Computed values

Formula & Symmetry & System & Method & Result \\
\hline
ZrV3C4 & R-3m & neutral vanadium-site vacancy (site 1 of 2), 32-atom cell & PBEsol+DMFT & maximum long-time d-shell magnetic moment in the paramagnetic phase 0.154 Bohr magnetons; maximum instantaneous local moment of a d shell 1.721 Bohr magnetons \\
NbIrNi4 & F-43m & neutral Nb-on-Ir antisite, 24-atom cell & DFT-r2SCAN & DOS near EF (about ±0.4 eV) 0.997 states/eV per atom \\